First-principles data

titanium nitride (TiN) in Fm-3m, free-standing 1.06 nm thick (100) film, thickness: 5 atomic layers, adsorbate: F (ordered, top side only), coverage: 5.6 atoms/nm² by r2SCAN meta-GGA => F height above the topmost atom of the film 1.79 Å, closest contact distance from adsorbed fluorine to any titanium atom 1.79 Å